r2SCAN+rVV10 gives the reaction O-H* + BCl3 → O-BCl2* + HCl (first ligand exchange) on amorphous InGaZnO4 with 6.9 OH per nm² (1.16 nm² cell) (remark: not checked against measurements; one patch of a glass that a learned potential made; other bonds change too) a ΔE from infinitely separated reactants to infinitely separated products of -1.02 eV. PBEsol on HSE06 geometries gives F replacing C neighboring a Si monovacancy (FC–VSi) in 4H-silicon carbide in P6_3mc, no. 186 (4H polytype, charge +1, spin 1, on the hexagonal site of Si and the quasi-cubic site of C, about Cs symmetry, nucleus: Si with 4 C at 1.83 to 1.90 Å, 1.83 Å from the atom with the most spin, mean of 2 alike, the lower in isotropic coupling's size of 2 such) a net spin within the atom's Voronoi cell of 0.016 electrons. B2GP-PLYP-D3(BJ)//ωB97X-D3(BJ) predicts that the gas-phase dissociation BCl3(NHMe2) → BCl3 + HNMe2 (remark: not checked against measurements) has a bond cleavage energy at 0 K of 1.36 eV. r2SCAN-D4//ωB97X-D3(BJ) predicts that the process e⁻ + SiCl3(OAc) → SiCl3 + OAc⁻ (dissociative attachment, gas phase) (remark: not checked against measurements) has a thermodynamic threshold energy at 0 K of 1.60 eV. LAK on r2SCAN geometries gives a Ga atom (bonded to 5 O; 2.35 Å from the defect) at interstitial H (charge +1; as a hydroxyl; nearest metals Ga at 2.3 Å, Zn at 2.3 Å, Ga at 2.4 Å, Ga at 2.6 Å and Zn at 2.8 Å) in amorphous Ga-Zn oxide (Ga:Zn = 1:1) (remark: such values missed their lab check; a learned potential made the glass) a ⁷¹Ga quadrupole coupling C_Q (eQV_zz/h) of 11.4 MHz. LAK on r2SCAN geometries gives the metal atom (of those within 4 Å) whose 1s level changes most at an O vacancy (charge +2) in amorphous InGaZnO_x (In/Ga/Zn molar ratio 1/1/4) (remark: such values missed their lab check; a learned potential made the glass; some sites include a lasting rearrangement of the glass) an average magnitude of C_Q(⁶⁷Zn) over 11 such Zn sites of 44.6 MHz, a minimum absolute nuclear quadrupole coupling constant C_Q of zinc-67 among 11 sites where that atom is zinc of 19.5 MHz, a greatest magnitude of C_Q = e²qQ/h for ⁶⁷Zn among 11 sites where the species is Zn of 55.7 MHz, a 1σ dispersion in the magnitude of C_Q (e²qQ/h) for ⁶⁷Zn over 11 zinc sites of 12.3 MHz, a size of the quadrupole coupling C_Q of ⁶⁷Zn (mean over the 7 sites where it's bonded to 3 O) of 51.4 MHz and a size of the quadrupole coupling C_Q of ⁶⁷Zn (mean over the 4 sites where it's bonded to 4 O) of 32.7 MHz. rev-vdW-DF2 predicts that an antiparallel ZrSe2 bilayer undergoing an interlayer translation from the AbC AcB to the AbC BaC registry (at +2% biaxial strain, sites lettered from the bottom, anions in capitals) (remark: not checked against measurements; sensitive to the choice of valence shells) has a FK-model line energy of a shear stacking boundary of 0.606 eV/nm, a γ_DW (tensile, Frenkel-Kontorova) of 0.929 eV/nm and a tensile DW width (FK model) of 6.55 nm. RPBE//rev-vdW-DF2 gives the fragmentation of surface-bound Al(iPr-amd)(CH3) into Al(CH3) and iPr-amd adsorbates on the (110) face of CoAl (Al/Co-terminated) (iPr-amd: N,N'-diisopropylacetamidinate) an E_a from the adsorbed reactant of 1.15 eV. r2SCAN+rVV10//rev-vdW-DF2 predicts that the reaction of adsorbed cyclo[C(CHCH)CCHCHCH] with adsorbed O to adsorbed cyclo[C(CCH)CCHCHCH] and OH on Rh(211) (remark: the same calculation in rev-vdW-DF2 missed its lab check; the slab's lower magnetic state isn't used) has an E_a relative to separately adsorbed reactants of 1.42 eV. transition-state theory on r2SCAN+rVV10 predicts that the reaction O-H* + HfI4 → O-HfI3* + HI (first ligand exchange) on α-cristobalite SiO2(101) terminated by 4.9 non-geminal single silanol groups per nm² (1.63 nm² cell) (remark: this method missed its lab check on barriers; a lower path may exist; the products lie above the transition state) has a log10 r (r in s⁻¹ per free site), from the gas phase at 1 Torr and 400 °C of 3.6, a log10 k_ads→TS (k in s⁻¹) at 100 °C of 7.7, a log10 k_ads→TS (k in s⁻¹) at 200 °C of 8.6, a log10 k_ads→TS (k in s⁻¹) at 300 °C of 9.2 and a log10 k_ads→TS (k in s⁻¹) at 400 °C of 9.6. HSE06 predicts that substitutional N neighboring an interstitial C atom (N_Si–C_i) in c-silicon (in its lowest form at each charge) has a ΔE^f (q = 0, hydrostatic, ΔV/V_0 = -1.5%) of -194 meV, a ΔE^f (q = 0, hydrostatic, ΔV/V_0 = +1.5%) of 186 meV, a ΔE_f at -2% biaxial strain in the (001) plane, lowest-energy defect orientation, q = 0 of -723 meV, a ΔE_f at +2% biaxial strain in the (001) plane, lowest-energy defect orientation, q = 0 of 112 meV, a change in defect formation energy at -1% strain under uniaxial stress along [110] for charge state 0, most favorable orientation of -232 meV and a change in defect formation energy at +1% strain under uniaxial stress along [110] for charge state 0, most favorable orientation of 12 meV. CCSD(T)//ωB97X-D3(BJ) predicts that MoO2Br2 + BCl3 → MoO(BCl2O)Br2Cl (addition, gas phase) (remark: not checked against measurements) has a molar reaction enthalpy Δ_rH at T = 298 K of -27.4 kJ mol⁻¹. r²SCAN predicts that the antiphase boundary on (110) in GaN in F-43m (after sliding sideways from the ideal structure) (remark: not checked against measurements) has a planar fault energy of 3731 mJ/m². RPBE predicts that a supported molybdenum cluster of 4 atoms on uncovered CoSi2(111) (Si-Co-Si trilayer-terminated) (unreacted with the surface) (remark: the same calculation in r2SCAN+rVV10 missed its lab check; the flat form isn't level) has an energy of the heaped or upright form less the flat-lying form of 0.12 eV. r2SCAN-D4//ωB97X-D3(BJ) predicts that the gas-phase electron-impact dissociative ionization PtO + e⁻ → O⁺ + Pt + 2e⁻ (remark: not checked against measurements; includes a large, rough spin-orbit shift; a ground state's spin is unsure) has a thermodynamic threshold energy at 0 K of 18.31 eV. LAK on r2SCAN geometries predicts that an In atom (bonded to 6 O at 2.06 to 2.57 Å) in amorphous In-Ga-Zn oxide (In:Ga:Zn = 3:1:1) (defect-free, quenched sample 4) (remark: such values missed their lab check, which had only other elements; a learned potential made the glass) has a ¹¹⁵In quadrupolar coupling constant C_Q of 279 MHz.